## amorphous indium zinc oxide with an atomic In:Zn ratio of 5:1, O atom (bonded to 3 In; 2.39 Å from the defect) at interstitial H (charge -1; as H on metal; nearest metals Zn at 1.7 Å, In at 1.9 Å, In at 2.3 Å, In at 3.1 Å and In at 3.4 Å)
DFT (r2SCAN) results
remark: not checked against measurements; a learned potential made the glass; usually not the lowest form at this charge; without the cell's charged background, about 0.2 eV higher per unit of positive charge; with the core hole its sign may differ
initial-state O 1s binding-energy shift (relative to its element's mean in the defect-free film): -0.01 eV
initial-state O 1s binding-energy shift (relative to the same atom without the defect): -0.22 eV

## SiO$_2$(101) (α-cristobalite, 4.9 single silanols/nm²), band of the O-H stretch of weakly hydrogen-bonded OH bonded to Si (the 3rd highest in wavenumber of 3 such; one mode per cell) at the reacting site after the step Hf-O-H* + TiCl4 → Hf-O-TiCl3* + HCl (earlier: HfCl4 binds at O-H and loses Cl as HCl, then H2O replaces the grafted group's Cl with OH, releasing HCl (three times)), in-plane cell area of 1.6 nm²
DFT (PBEsol) results
remark: such values missed their lab check in r2SCAN+rVV10; the product may have lower forms
harmonic wavenumber: 3365 cm-1

## CaO(100) at zero adsorbate coverage, reaction Ca* + NbF5(g) → [1 Nb in Ca's place, with 3 F adsorbed]* + CaF2(g) at a top Ca atom (originally bonded to 5 O), surface area of 1.37 nm² per cell
ωB97M-V//r2SCAN+rVV10 results
remark: not checked against measurements
reaction energy of the conversion: -1.74 eV

## bare alpha-Al$_2$O$_3$(0001), reaction Al* + SnCl4(g) → [1 Sn in Al's place, with 1 Cl adsorbed]* + AlCl3(g) at a top Al atom (originally bonded to 3 O), surface area of 1.37 nm² per cell
HSE06-D3(BJ)//r2SCAN+rVV10 results
remark: not checked against measurements
reaction energy of the conversion: 0.55 eV

## RuCp2 adsorbed on bare anatase TiO2(001), coverage 0.78 per nm², intact
ωB97M-V//r2SCAN+rVV10 results
remark: not checked against measurements; the real surface's reconstruction is left out; the surface is metastable, as it has a lower form; a bond of the surface opens
adsorption energy (negative if bound): -0.82 eV

## W(110)-(2×1)-O (θ = 1/2, 3-fold hollow sites), surface W atom (bonded to H, 2 O and 10 W; 1.1 Å below the adsorbate-free surface's top heavy atom) beside the adsorbed product of the step NH3 → NH2* + H* (NH3 dissociates at a bond to H), adsorbate coverage of 0.88 per nm²
r2SCAN on r2SCAN+rVV10 geometries results
remark: the product may have lower forms
Bader charge of W (ground state): 0.77 e
Bader charge of W (with the core hole, counting its charge): 0.21 e

## O vacancy close to the o-HfO$_2$(100)/a-SiO$_2$ heterointerface, d = 0.3 Å from interface 1 into the orthorhombic HfO$_2$ layer, nearest neighbours 2 Hf, 1 Si
hybrid DFT (HSE06) results
remark: one site in one model
net spin moment (charge state +2): 0.00 μB
shortest distance across the vacancy, Si-Hf (charge state +2): 3.73 Å

## 2H-AlN, $\mathrm{Na_{Al}}$, charge 0, spin 1, about Cs symmetry, nucleus: N with 3 Al at 1.88 to 1.91 Å and 1 Na at 2.21 Å, with the most spin, mean of 2 alike
DD-PBE0 on HSE06 geometries results
isotropic ¹⁴N hyperfine coupling a: 9.85 MHz
axial ¹⁴N hyperfine coupling b (A∥ = a + 2b): 17.9 MHz
quadrupole coupling eQVzz/h of ¹⁴N: 5.33 MHz
net spin on the atom (in its Voronoi cell): 0.757 electrons

## normal Si-N bond in the near-interface region of Si$_3$N$_4$ on the polar faces of Al$_{0.25}$Ga$_{0.75}$N, 1.1 Å into the amorphous Si3N4 from interface 2, the N face, (000-1), of Al0.25Ga0.75N against Si3N4, total charge 0, reaction: Si-N + HF → Si-F + H-N
HSE06 + transition-state theory with a kT/h prefactor results
remark: one path at one site in one model; the bonds that change differ from those named; may include a change elsewhere in the stack; not checked against measurements
log10 of the zero-point-corrected forward rate per second (at 125 °C): -25.8
log10 of the zero-point-corrected forward rate per second (at 400 °C): -9.7
log10 of the zero-point-corrected reverse rate per second (at 125 °C): -30.5
log10 of the zero-point-corrected reverse rate per second (at 400 °C): -12.6

## amorphous indium gallium oxide with an atomic In:Ga ratio of 3:1, In atom (bonded to 5 O and 1 H; to 6 O without the defect; 2.16 Å from the defect) at an O vacancy holding two H (charge +2; as one H on metal and a hydroxyl; the missing O was bonded to 4 In; nearest metals In at 2.2 Å, In at 2.2 Å, In at 2.2 Å, In at 2.7 Å and In at 3.8 Å)
DFT (r2SCAN) results
remark: such values missed their lab check, which had only other elements; a learned potential made the glass
quadrupole coupling C_Q of ¹¹⁵In: -178 MHz
field-gradient asymmetry η: 0.20

## Ru(0001) with 0.25 ML of O in hcp hollows, (2×2), band of the antisymmetric Ru-O stretch of O bonded to Al and three Ru (one mode per cell) at the reacting site after the step AlMe3 → AlMe2* + Me*, in-plane cell area of 1.0 nm²
DFT (PBEsol) results
remark: not checked against measurements; the product may have lower forms
infrared intensity (per cell, field normal to the surface): 0.1 km/mol

## aqueous cleavage of the Si-Si bond of SiF-Si across the dimer of a nine-atom cage cut from Si(100) and capped with H (a cluster model of silicon) by water, neat H₂O, associative path, 3 added explicit H₂O
ωB97M-V/C-PCM//B3LYP-D4 results
remark: this method missed its lab check; the change with temperature is unreliable
log10 of the Eyring rate per bond in s⁻¹ (80 °C, in pure water): -1.5
log10 of the Eyring rate per bond in s⁻¹ (160 °C, in pure water): -0.5

## HfB2 (P6/mmm), Os on B's site, rich limits set by the pure elements or spontaneous vacancies, ignoring other compounds
DFT (r2SCAN) results
remark: not checked against measurements; may not be converged with the cell's size
solution energy (Hf-rich, Os from bulk Os): 5.30 eV
solution energy (B-rich, Os from bulk Os): 6.91 eV

## excess W atom in non-crystalline HfAl$_2$O$_5$, net charge +2, Fermi energy at midgap, cell average over ground-state sites
DFT (r2SCAN) results
remark: not checked against measurements; a learned potential made the glass
solution energy (against bulk W): 3.32 eV
solution energy (against a free W atom): -4.60 eV

## the reaction Al(N(CH3)2)3* → Al(N(CH3)2)2* + N(CH3)2* on Al/Cu-terminated η2-CuAl(001) (axes b < c < a)
harmonic transition-state theory on optB88-vdW//rev-vdW-DF2 results
remark: the same calculation in rev-vdW-DF2 missed its lab check on barriers
log10 of the forward rate constant in s⁻¹ (200 °C): 4.0
log10 of the forward rate constant in s⁻¹ (300 °C): 5.7
log10 of the forward rate constant in s⁻¹ (400 °C): 6.9
log10 of the backward rate constant in s⁻¹ (300 °C, per site at unit coverages): 4.2
log10 of the reaction probability per collision from the gas (300 °C): 0.0

## monoclinic HfO$_2$, nearest-neighbor $\mathrm{Vac_{O}}$–$\mathrm{Vac_{Hf}}$ pair, at the O site with 3 Hf neighbors (average distance 2.08 Å), spin moment 0 μB in the -2 charge state and 1 μB in the -3 charge state, with the -2 charge state in a metastable structure
DD-r2SCAN + one-dimensional multiphonon theory with HSE06 coupling results
remark: such values missed their lab check badly, and real capture can be far faster
direct multiphonon capture cross-section at 300 K (electron capture at charge -2): 9.8e-19 cm²

## a-InGaZnO$_4$ with 6.9 surface OH sites per nm², band of the rock of CH3 bonded to C (the 2nd highest in wavenumber of 3 such; 2 modes per cell) at the reacting site before the step O-SiH2(NHtBu)* + H2O → O-SiH2(OH)* + tBuNH2 (earlier: SiH2(NHtBu)2 binds at O-H and loses NHtBu as tBuNH2), in-plane cell area of 1.2 nm²
r2SCAN+rVV10 results
remark: such values missed their lab check in r2SCAN+rVV10; one small patch, and a learned potential made the glass
harmonic wavenumber (intensity-weighted mean): 1057 cm-1
harmonic wavenumber with D in place of H: 834 cm-1

## the reaction SiH2I2* → SiH2I* + I* on Ni-terminated δ-Ni2Si(100) (axes b < a < c) precovered with 2.9 CH2CHCH2 per nm², 1.05 nm² cell
r2SCAN+rVV10//rev-vdW-DF2 results
remark: the same calculation in rev-vdW-DF2 missed its lab check on clean surfaces' barriers; the layer rearranges into a higher form than its reference, and a lower one may exist; the barrier may be too high, as the path starts above the reactants' lowest state; the saddle has no imaginary mode on a rigid slab; the barrier may be too low, as DFT didn't follow the whole path
reverse activation barrier from the separately adsorbed products: 1.40 eV

## Ir(111)-(2×2) with 0.25 ML of O in fcc sites, N atom (bonded to 2 C and Si; one of 2 alike) of intact adsorbed SiH2(NMe2)2, adsorbate coverage of 0.98 per nm²
RPBE ΔSCF on r2SCAN+rVV10 geometries results
remark: not checked against measurements; at best metastable, as a reacted form is lower
core-level N 1s binding-energy shift (relative to N bonded to 2 C and Si in gaseous SiH2(NMe2)2, after adding the adsorbate-free surface's work function): 0.09 eV

## 4H-SiC, defect pair of a C vacancy defect and a substitutional vanadium impurity at the Si site, most favourable atomic arrangement for each defect charge
HSEsol results
remark: the spin is unsure; not checked against measurements
transition level above valence band (+1/0): 1.51 eV
pressure coefficient of the transition level's height above the valence band (+1/0): -7 meV/GPa
pressure coefficient of the transition level's depth below the conduction band (+1/0): 10 meV/GPa

## bixbyite In$_2$O$_3$ (Ia$\bar{3}$), nearest-neighbor $\mathrm{Al_{In}}$–$\mathrm{Al_{In}}$ pair, charge +1, spin 1/2, on the In site with 6 O at a mean 2.18 Å and the In site with 6 O at a mean 2.19 Å, about C1 symmetry, nucleus: In with 6 O at 2.11 to 2.34 Å, 2.34 Å from the atom with the most spin
DD-PBE0 on HSE06 geometries results
remark: the isotropic part lacks core polarization
isotropic ¹¹⁵In hyperfine coupling a: -56.9 MHz
axial ¹¹⁵In hyperfine coupling b (A∥ = a + 2b): -0.51 MHz

## oxidative addition RhH(CO)$_3$(g) + Cl$_2$(g) → RhHCl$_2$(CO)$_3$(g)
r2SCAN-D4//ωB97X-D3(BJ) results
remark: the same calculation in ωB97M-V missed its lab check on transition metals' reaction enthalpies; the path may end in a higher isomer of the product
reaction enthalpy at 298 K: -211.3 kJ/mol

## reaction Cu(hfac)(cod)(g) + 3/2 [AlCl3]2(g) + 7/2 H2(g) → CuAl2(s) + Al(hfac)Cl2(g) + cod(g) + 7 HCl(g), cod: 1,5-cyclooctadiene, hfac: hexafluoroacetylacetonate
optB88-vdW//rev-vdW-DF2 results
remark: this method missed its lab check, putting depositions too far uphill
electronic reaction energy: 7.09 eV
reaction free energy with each gas at 1 bar (200 °C): 4.83 eV
reaction free energy with each gas at 1 bar (300 °C): 4.37 eV
reaction free energy with each gas at 1 bar (400 °C): 3.92 eV

## polar orthorhombic HfO$_2$ (space group Pca2_1) with 6.25% of the cations replaced by Sr and 6.25% by Mo, mechanically free, single SQS configuration Hf$_{28}$Sr$_2$Mo$_2$O$_{64}$, uniform polarization flip, spacer layers turn polar and polar layers turn into spacers
DFT (LDA) results
remark: the same calculation in r2SCAN+rVV10 missed its lab check; real films switch at far lower fields
intrinsic coercive field from the path's steepest slope (forward): 8.8 MV/cm
intrinsic coercive field from the path's steepest slope (backward): 12.6 MV/cm

## aqueous oxidation of the Ge-Ge bond of Ge(OGeH3)(GeH3)2-GeH3 (a cluster model of germanium under its native oxide) by H2O2, one-step oxidation pathway at c$_{etchant}$ = 1 M, model with 3 additional explicit H₂O
ωB97M-V/SMD//B3LYP-D4 results
remark: this method missed its lab check; ωB97M-V's barriers for Ge and SiGe are far above those from measured etch rates
Gibbs energy barrier at 25 °C (largest rise from the reactants or any minimum reached first): 148.4 kJ/mol
log10 of the Eyring rate per bond in s⁻¹ (25 °C, 1 mol/L of etchant): -13.2
log10 of the second-order Eyring rate constant per bond in L mol⁻¹ s⁻¹ (25 °C, dilute limit): -13.2

## SiO$_2$/GaN system (polar GaN orientations), O atom (bonded to 2 Si at 1.59 to 1.60 Å with an angle of 154°; 4.3 Å from the defect's centre; 1.4 Å into the amorphous SiO2 from the interface at the N face (000-1) of GaN) at an O vacancy (charge 0; 1.3 Å into the amorphous SiO2 from the interface at the N face (000-1) of GaN) in a stack
HSE06 ΔSCF results
remark: atoms' shifts narrowly missed their lab check; one small model of the interface
core-level O 1s binding-energy shift (relative to the same atom without the defect): 0.02 eV

## aqueous cleavage of the Ge-Si bond of Ge(OH)-Si at a corner of a ten-atom cage cut from silicon and capped with H, as on a (111) face, with Si elsewhere (a cluster model of SiGe) by OH⁻, 3 added explicit waters, c(etchant) = 1 mol/L, associative path instead of the lowest path located
PBE0-D3(BJ)/SMD//B3LYP-D4 results
remark: this method missed its lab check; ωB97M-V's barriers for Ge and SiGe are far above those from measured etch rates
Gibbs energy barrier at 25 °C (largest rise from the reactants or any minimum reached first): 100.8 kJ/mol

## zincblende GaP, nearest-neighbor $\mathrm{Si_{Ga}}$–$\mathrm{Si_{Ga}}$ pair, most favourable atomic arrangement for each defect charge
DD-r2SCAN results
remark: not checked against measurements
relaxation volume (charge 0): -5.1 Å³
slope of the formation energy with tensile biaxial strain in the (001) plane (charge 0, minimum over orientations): 12 meV/%
slope of the formation energy with tensile biaxial strain in the (001) plane (charge 0, maximum over orientations): 75 meV/%
slope of the formation energy with tensile strain under uniaxial stress along [110] (charge 0, minimum over orientations): -19 meV/%
slope of the formation energy with tensile strain under uniaxial stress along [110] (charge 0, maximum over orientations): 40 meV/%

## amorphous indium zinc oxide with an atomic In:Zn ratio of 1:3, O atom (of those within 4 Å) whose 1s level changes most at an O vacancy (charge +2)
r2SCAN with a full core hole results
remark: such values missed their lab check; a learned potential made the glass; some sites include a lasting rearrangement of the glass
shift of the onset of the O K-edge absorption (relative to the same atom without the defect, mean over the 8 sites where it's bonded to 2 In and 2 Zn): -0.14 eV
shift of the onset of the O K-edge absorption (relative to the same atom without the defect, mean over the 14 sites where it's bonded to 1 In and 3 Zn): 0.07 eV
shift of the onset of the O K-edge absorption (relative to the same atom without the defect, mean over the 8 sites where it's bonded to 4 Zn): -0.29 eV
shift of the centroid of the O K-edge absorption (relative to the same atom without the defect, mean over 34 sites): -0.06 eV
shift of the centroid of the O K-edge absorption (relative to the same atom without the defect, lowest of 34 sites): -1.03 eV
shift of the centroid of the O K-edge absorption (relative to the same atom without the defect, highest of 34 sites): 0.58 eV

## dissociation of [Ba(NO$_3$)(H$_2$O)$_8$]⁺ into [Ba(NO$_3$)(OH)(H$_2$O)$_7$] and H⁺ in aqueous solution, ligand, in any protonation state: nitrate
r2SCAN-D4/SMD//B3LYP-D4 with 12 explicit outer waters results
remark: the same calculation in ωB97M-V/SMD missed its lab check; the method's mean absolute error on like measurements is 2.6 log units
pKa at 25 °C: 16.1

## ordered Hf$_{0.5}$Zr$_{0.5}$O$_2$ (Pc), nearest-neighbor $\mathrm{W_{Hf}}$–$\mathrm{La_{Zr}}$ pair, polar orthorhombic phase, Hf and Zr in alternate (001) planes, charge -3, spin 1, about C1 symmetry, nucleus: O with 2 Zr at 2.14 to 2.22 Å, 1 W at 2.21 Å and 1 Hf at 2.24 Å, 2.21 Å from the atom with the most spin
hybrid DFT (HSE06) results
net p spin on the atom (in its PAW sphere): 0.017 electrons

## amorphous indium gallium oxide with an atomic In:Ga ratio of 1:5, Ga atom (bonded to 4 O; 3.21 Å from the defect) at interstitial H (charge -1; as a hydroxyl; nearest metals Ga at 2.5 Å, Ga at 2.6 Å, Ga at 2.8 Å, Ga at 3.0 Å and Ga at 3.2 Å)
DFT (r2SCAN) results
remark: such values missed their lab check; a learned potential made the glass; metals trap two of the electrons, and in HSE06 such forms are almost never as stable as charge +1; includes a lasting rearrangement of the glass
quadrupole coupling C_Q of ⁷¹Ga: -17.9 MHz
field-gradient asymmetry η: 0.33